Simulation summary

1. the reaction CHCO* → CH* + CO* on Ru(0001): RPBE//rev-vdW-DF2 activation energy (Ea) relative to the adsorbed reactant state 0.26 eV
2. dissociation step *Mo(CH2CHCH2)3 → *Mo(CH2CHCH2)2 + *CH2CHCH2 on the (110) facet of Mo: rev-vdW-DF2 (remark: this method missed its lab check) activation energy (Ea) relative to the adsorbed reactant state 0.07 eV